Simulation summary

crystal	symmetry	case	theory	remark	result
MoLiRbO₄	Cc	Hᵢ center	r2SCAN with HSE06 band edges	-	(+/0) CTL above the VBM 4.12 eV; donor ionization energy (+/0) 2.01 eV; acceptor ionization energy (0/−) 4.80 eV; (0/−) CTL below the CBM 1.34 eV
(110) InLa₂Si₂ surface	Pbam	top layer In, then Si	r2SCAN	-	In surface-atom displacement along the outward normal, referenced to the slab center -0.19 angstrom
Pt₃In₀.₂₅Zr₀.₇₅	Pm3̄m	random substitutional alloy	r2SCAN	-	mixing enthalpy -30.8 meV/atom; alloy interaction parameter -0.657 eV per shared site; density 17.45 g/cm^3; departure of the cell volume from Vegard's law (positive if larger) 0.0 %
Cr₂NiS₄	C2/m	neutral V_S center, 4i site at (0.37, 0, 0.02), S-rich conditions	r2SCAN	-	formation enthalpy 2.74 eV
(201̄) Mo₂Tm₂C₃ surface	C2/m	top layer a half-occupied layer of C, then Tm	r2SCAN	-	electron work function 2.94 eV
TiCu2	Cmcm	Cu and Ti on each other's sites, charge: 0	r2SCAN	-	E_f (close antisite pair) 1.40 eV
Cu3VSe4	P-43m	Se vacancy	HSE06	further charges may be stable	(+/0) CTL above the VBM 0.72 eV; donor ionization energy (+/0) 1.01 eV
(103) CoFeSrGe₂ surface	I4̄m2	top layer Co, then Ge	r2SCAN	-	electron work function 3.81 eV
HfSiO4	I41/amd	Al on Si's site next to Y on Hf's site	PBE0	-	metastable acceptor ionization energy (0/−) 0.82 eV
Na₂RbBO₃	Pmmn	Be_B center	r2SCAN with HSE06 band edges	further charges may be stable	unpaired-electron count n_unp at a net charge of 0 1; unpaired-electron count n_unp at a net charge of -1 0.00
Ge₀.₈₇₅Pb₀.₁₂₅Se	Pnma	random substitutional alloy	r2SCAN+rVV10	-	V/N 24.4 Å^3/atom
(101̄) V₄Mg₂O₉ surface	C2/c	top layer a half-occupied layer of O, then a half-occupied layer of O and O	r2SCAN	-	direction-averaged surface stress (tensile positive) 0.2 N/m
orthorhombic AlAgO₂	-	N_O center, Wyckoff site 4a, x = 0.12, y = 0.17, z = 0.44	r2SCAN with HSE06 band edges	-	zero-phonon line for hole capture in charge state -1 2.01 eV; Franck-Condon shift dFC for capture of a hole by a center of charge -1 0.49 eV; mean phonon energy ħω for hole capture at q = -1 58 meV; lower limit of the Huang-Rhys parameter for hole capture at q = -1 8.4; classical nonradiative hole-trapping barrier (defect charge -1 before capture) 1.18 eV; luminescence peak if a centre of charge -1 captures a hole radiatively 1.52 eV
InNb3O9	P21	(001) surface, ending in 2 O over In, O and O	r2SCAN	-	O surface-atom displacement along the outward normal, referenced to the slab center -0.16 angstrom
Al4C2SeS	I-4	interstitial H, in the growth that favours it most	r2SCAN with HSE06 band edges	-	formation energy in the +1 charge state with the Fermi level at the valence band maximum -0.25 eV; formation energy in the -1 charge state with the Fermi level at the valence band maximum 3.49 eV
C9H7BrCuN3O2	P-1	(103) surface, ending in 2 H (out of C3H2) over O (out of O2NH), C2NHBr (out of C3N2HBr), half a plane of C, CN (out of C3N2HBr), ONH (out of O2NH), 3 C (out of C3H2) and CuH	r2SCAN+rVV10	-	surface formation energy 0.23 J m-2
Ga₂SbP	I4̄2d	Mg_Ga center	DD-RSH-CAM	-	acceptor ionization energy (0/−) 0.03 eV; (0/−) CTL below the CBM 1.61 eV
KH₃Se₂O₆	P2₁/c	-	r2SCAN+rVV10	-	monolayer thickness excluding van der Waals radii 6.68 angstrom; bulk interlayer spacing 8.04 angstrom; closest interlayer contact distance 2.82 angstrom
Ca₄LaO₁₀B₃	Cm	Hᵢ center	HSE06	-	(+/−) CTL above the VBM 3.60 eV; (+/−) CTL below the CBM 2.46 eV
Tl3V5O14	P31m	(10-10) surface, ending in O over Tl, from the bulk band edges	r2SCAN	-	ionization energy 7.37 eV
Pu₂NaK₃O₆	C2/c	vacancy-mediated oxygen self-diffusion, ion charge: -2, path: the easiest that leads in all three directions	r2SCAN on a learned potential's paths	-	Em (3D) 2.75 eV
(011) TiUBaO₆ surface	P2₁/c	top layer O, then O and Ba	r2SCAN	-	occupied surface-state energy relative to the VBM 0.34 eV; direction-averaged surface stress (tensile positive) -0.1 N/m
(010) NiLa₂O₃F₂ surface	Cccm	top layer a half-occupied layer of O, then F, from the bulk band edges	r2SCAN+U	-	electron affinity 2.65 eV
zinc-blende GaSb	F-43m	interstitial Ga	DD-RSH-CAM	-	(+/0) CTL above the VBM 0.98 eV; donor ionization energy (+/0) 0.00 eV